V₄GeSn₃ in P4̄3m, #215 by AM05 (remark: not the ground state; doubtful: it includes the strain energy of another functional's geometry) => formation energy 1.38 eV per atom
Al₂Cu₂Rh in Cm, #8 by PBEsol => formation energy -0.46 eV per atom
W₃Si₄ in I4/mmm, #139 by optB88-vdW (remark: doubtful: it includes the strain energy of another functional's geometry) => formation energy -0.16 eV per atom
TaMoSiC3 in P3m1 by LAK (remark: doubtful: it includes the strain energy of another functional's geometry) => formation energy 0.16 eV per atom